Simulation summary

With r²SCAN+rVV10, we obtain for a surface Hf atom (bonded to 6 O and H; 1.7 Å below the adsorbate-free surface's top heavy atom) beside intact adsorbed Hf(NEt2)4 on hydroxylated monoclinic HfO$_2$ ($\bar{1}$11) facet with 2.3 terminal OH and 2.3 μ-OH groups per nm² (coverage 0.57 × 10¹⁴ cm⁻²) (remark: at best metastable, as a reacted form is lower) a shortest bond length Hf-O of 2.01 Å, a longest bond length Hf-O of 2.23 Å and a bond length Hf-H of 2.34 Å.